At the DFT (LDA) level, RbPb2F5 in I4/mmm shows an average electron effective mass of 0.46 mₑ.

At the DFT (r2SCAN) level, In2Ga3P4Sb in Cm (-2.4% uniaxial strain along [010]) shows an average electron effective mass of 0.09 mₑ.